## InGaSe2, sheet, two layers, turned 180°, Se over Se
PBE+D3 results
remark: doubtful
ionization energy: 5.80 eV

## zirconium disulfide, two-dimensional structure, bilayer, parallel stacking, S above subsurface S
DFT-r2SCAN results
ionization energy: 6.69 eV

## GaAlN2 (space group No. 31)
PET-OMAD-S (machine-learned potential) results
volume: 10.9 Å³ per atom

## MoWSSe3 (space group No. 156), m/n superlattice, m = 1, n = 1
GFN1-xTB (tight binding) results
volume: 18.7 Å³ per atom

## CuPt-ordered InAlP2 (space group R3m)
DFT-PBEsol results
volume: 22.8 Å³ per atom

## TaNb3N4 (space group No. 25)
LAK results
remark: doubtful: it includes the strain energy of another functional's geometry
formation energy: -1.23 eV per atom

## RbLaZr2O6 (space group No. 38)
SevenNet-0 (machine-learned potential) results
volume: 14.9 Å³ per atom

## HfTiSiGe (space group No. 51), m/n superlattice, m = 2, n = 2
PET-MAD-S 1.6 (machine-learned potential) results
volume: 16.6 Å³ per atom

## La2ScAlO6 (space group No. 123), m/n superlattice, m = 1, n = 1
DFT-PBE results
volume: 12.3 Å³ per atom

## GaBIn2P4 (space group P-4m2), 1 + 1 superlattice
DFT-PBEsol results
remark: doubtful
electron effective mass: 0.26 electron masses

## MnFe6Co (space group No. 38)
DFT-PBE results
magnetic moment: 2.01 μB per atom

## TiCuNiAl (space group P4mm)
DFT-PBE results
density of states within about 0.4 eV of the Fermi level: 0.801 states/eV per atom
spin polarisation near the Fermi level: 9.26 %
largest spin moment on one atom: 0.364 μB

## Sc2In2AlGaN6 (space group No. 25), m/n superlattice, m = 2, n = 2
WC results
remark: doubtful: it includes the strain energy of another functional's geometry
formation energy: -0.99 eV per atom

## Mn3Cu3Sn2 (space group No. 187), m/n superlattice, m = 1, n = 1
DFT-PBE results
magnetic moment: 0.99 μB per atom

## AlB2P2As (space group No. 119)
SevenNet-0 (machine-learned potential) results
volume: 15.1 Å³ per atom

## VS2, sheet, two layers, turned 180°, S over a hollow
PBE+D3(BJ) results
lattice constant a: 3.139 Å
mean distance to the nearest neighbour: 2.341 Å
height between the outermost atoms: 8.674 Å
spacing of the two layers' centres: 5.689 Å